Li2Ca2PAs (Pmm2) was studied in PET-OMAD-S (machine-learned potential), where its cell volume per atom equals 20.0 Å³ per atom.